Relaxed structures from a DFT study of In on Sn's site next to N on O's site in SnO2 (P42/mnm)

They can include metastable forms, forms that only their symmetry keeps from distorting, and reference structures, such as a clean host or a free molecule. Many lattices were held, and may come from another functional. Learned potentials proposed many of the starting structures, and made any amorphous part.

A supercell with the defect (1 In, 1 N, 79 O and 39 Sn atoms, charge +3, net moment 1 μB), relaxed in HSE06:
120
Lattice="9.5191 -4.7596 -6.4013 -4.7596 -9.5191 6.4013 -9.5191 4.7596 -6.4013" pbc="T T T"
O 1.445 -3.238 -9.652
O -1.374 -1.488 -9.668
O -3.329 1.486 -9.591
O -3.856 -5.737 -8
O -0.887 -3.867 -8.007
O 3.864 -3.825 -8.007
Sn -2.317 -2.411 -7.996
Sn 2.372 -2.359 -8.004
O -3.748 -0.944 -8.037
O 0.888 -0.896 -8.004
O -5.64 0.85 -7.976
O -3.237 -8.316 -6.57
O -1.519 -6.254 -6.412
O 3.301 -6.225 -6.403
Sn -4.738 -4.758 -6.409
Sn 0.023 -4.78 -6.401
Sn 4.72 -4.78 -6.396
In 8.297 -4.559 -6.385
O 6.38 -3.412 -6.381
O -3.259 -3.325 -6.395
O 1.464 -3.293 -6.401
O -6.148 -1.518 -6.404
O -1.41 -1.484 -6.395
Sn -4.663 -0.114 -6.409
O -8.076 1.536 -6.372
O -3.352 1.457 -6.385
O -0.968 -8.585 -4.829
O 3.856 -8.582 -4.796
Sn 7.083 -7.287 -4.792
Sn 2.395 -7.153 -4.795
Sn -2.354 -7.11 -4.763
O -3.876 -5.773 -4.819
O 0.934 -5.695 -4.8
O 5.749 -5.685 -4.825
O -5.672 -3.876 -4.806
O -0.891 -3.877 -4.794
O 3.863 -3.827 -4.8
Sn -7.109 -2.394 -4.803
Sn -2.306 -2.406 -4.789
Sn 2.384 -2.371 -4.79
O -3.742 -0.958 -4.771
O -8.518 -0.891 -4.812
O -5.603 0.773 -4.799
Sn -6.941 2.19 -4.809
Sn -7.189 -6.996 -4.732
O 0.922 -0.909 -4.747
O -5.688 -8.455 -4.602
O -1.535 -10.937 -3.262
O -10.943 -1.446 -3.253
Sn -0.032 -9.481 -3.22
Sn 4.748 -9.533 -3.204
O -3.298 -8.148 -3.24
O 1.444 -8.052 -3.197
O 6.235 -8.1 -3.158
O -1.455 -6.227 -3.185
O 3.333 -6.23 -3.204
Sn -4.77 -4.775 -3.201
Sn 0.044 -4.779 -3.189
Sn 4.794 -4.787 -3.213
Sn -9.546 -4.72 -3.202
O -3.285 -3.353 -3.233
O -8.059 -3.3 -3.214
O 1.453 -3.251 -3.151
O -6.17 -1.486 -3.188
Sn -4.682 -0.069 -3.163
Sn -9.477 -0.013 -3.215
O -3.366 1.504 -3.2
O -6.273 -6.161 -3.137
O -1.382 -1.499 -3.124
Sn -4.905 -9.394 -3.038
Sn 2.319 -11.756 -1.658
Sn -11.848 -2.335 -1.694
O 0.83 -10.424 -1.593
O -0.962 -8.59 -1.625
O 3.839 -8.627 -1.601
Sn 2.401 -7.152 -1.6
Sn -7.221 -7.11 -1.565
Sn -2.398 -7.139 -1.601
O -8.652 -5.667 -1.602
O -3.872 -5.727 -1.617
O 0.985 -5.662 -1.587
O -0.913 -3.91 -1.606
O -10.434 -3.807 -1.601
O -5.672 -3.839 -1.606
Sn -2.41 -2.528 -1.609
Sn -7.129 -2.398 -1.606
Sn 2.491 -2.44 -1.578
O -8.582 -0.93 -1.604
O -5.752 -8.549 -1.477
O -3.754 -0.931 -1.547
O 1.197 -0.61 -1.469
N -13.243 -4.802 -0.247
O -1.487 -10.951 -0.003
O 3.28 -10.979 0.004
Sn -0.057 -9.453 -0.004
O -3.313 -8.067 -0.01
O 1.453 -8.056 -0.001
O -10.938 -6.249 0.045
O -6.293 -6.193 0.015
O -1.441 -6.236 -0.018
Sn -4.815 -4.8 -0.002
Sn 0.017 -4.78 0.003
Sn -9.508 -4.728 -0.001
O -3.349 -3.399 -0.008
O -8.054 -3.297 0.003
O -1.437 -1.753 0.013
Sn -4.751 -9.522 0.054
O 0.853 -10.416 1.582
O -5.721 -8.585 1.595
O -0.954 -8.578 1.605
Sn -7.191 -7.137 1.598
Sn -2.394 -7.116 1.566
O -8.645 -5.668 1.607
O -3.86 -5.691 1.598
O -0.924 -3.905 1.607
O -1.454 -10.976 3.223
Sn -4.793 -9.445 3.184
O -3.304 -8.034 3.166
O -6.285 -6.141 3.153
O -5.761 -8.447 4.622
